Calculated properties

## Rb in Im-3m
PBEsol, Reuss's bound at 300 K, on the crystal relaxed again in that results
compression modulus: 2 GPa
expt.: bulk modulus = 2.5 GPa (bcc)

## Sr3Sc2Bi4 in C2/m, holes
r2SCAN + spin-orbit coupling results
remark: The undoped crystal's own electrons and holes change the coefficient by 10 μV/K or more up to 10¹⁸ per cm³ at 300 K, up to 10²⁰ at 600 K and up to 10²⁰ at 900 K, and the second set's often at heavier doping and lower temperature too. Those values hang on the gap, and on giving electrons and holes the same relaxation time. r2SCAN usually makes a gap too narrow
Seebeck coefficient α for a doping density of 1e+21/cm³ at 300 K: 33 μV/K

## BiAuTe2 in R-3m
r2SCAN+rVV10 results
size of the Au NMR quadrupolar coupling CQ: 517 MHz
highest nuclear quadrupole resonance frequency of gold: 259 MHz

## bcc Nb(100) on monoclinic BiVO4(010)
r2SCAN+rVV10 with HSE06 band edges results
remark: this method failed a lab check: a barrier's change between two metals on one substrate
n-SBH: 0.54 eV

## Sc4CoZn3 in P4/mmm
r2SCAN + spin-orbit coupling results
magnetocrystalline anisotropy coefficient: -0.032 MJ/m³
magnetic anisotropy energy (MAE): -0.028 meV per magnetic atom

## Cu2InGaTe2Se2 in C2
r2SCAN+rVV10 results
root-mean-square displacement of gallium atoms along a at 298 K: 0.112 Å
Ga rms displacement from equilibrium along b, ⟨u_b²⟩^(1/2), at 298 K: 0.107 Å
√⟨u_c²⟩ of Ga at 298 K: 0.110 Å
root-mean-square displacement of tellurium atoms along a at 298 K: 0.104 Å
Te rms displacement from equilibrium along b, ⟨u_b²⟩^(1/2), at 298 K: 0.105 Å
√⟨u_c²⟩ of Te at 298 K: 0.106 Å

## filled skutterudite LaOs4Sb12
revTPSS results
formation energy: -0.20 eV/atom

## Ti3IrPd2 in P4/mmm
r²SCAN results
maximum spin-wave velocity: 12 km/s

## SrPdPtBi2 in P21/m
r2SCAN+rVV10 results
Vzz(Pt): -3.45 ×10²¹ V/m²
electric field gradient asymmetry η at the platinum nucleus: 0.44

## Sn4GeTe4Se in R3m, electrons
HSE06 + spin-orbit coupling results
Seebeck coefficient α for a doping density of 1e+21/cm³ at 300 K: -38 μV/K

## Gd6IrI10 in P-1, 193Ir Mössbauer spectrum
r2SCAN+rVV10 results
quadrupole splitting (QS) at the Ir site: 6.64 mm/s
Vzz(Ir): 42.1 ×10²¹ V/m²
electric field gradient asymmetry η at the iridium nucleus: 0.39

## Na5CoO2S in P4/mmm
r²SCAN results
convex hull distance ΔE_hull: 0.0 meV/atom

## tetragonal NbAs(001) on cubic RuSi(100)
r2SCAN+rVV10 with HSE06 band edges results
remark: this method failed a lab check: a barrier's change between two metals on one substrate
p-SBH: 0.23 eV

## skutterudite CoSb3, at a temperature of 300 K
r²SCAN results
50% thermal conductivity accumulation frequency at 100 nm grain size: 59 cm^-1
90% thermal conductivity accumulation frequency at 100 nm grain size: 137 cm^-1

## Y3Mg3Rh2Au in P-62m, 197Au Mössbauer spectrum
r²SCAN results
quadrupole splitting (QS) at the Au site: 1.43 mm/s
Vzz(Au): 13.5 ×10²¹ V/m²
electric field gradient asymmetry η at the gold nucleus: 0.00

## Ni2Sc2O7 in Fd-3m, p-type conduction
HSE06 + spin-orbit coupling results
Seebeck coefficient α for a doping density of 1e+18/cm³ at 300 K: 690 μV/K
Seebeck coefficient α for a doping density of 1e+19/cm³ at 300 K: 493 μV/K
Seebeck coefficient α for a doping density of 1e+20/cm³ at 300 K: 302 μV/K
Seebeck coefficient α for a doping density of 1e+21/cm³ at 300 K: 135 μV/K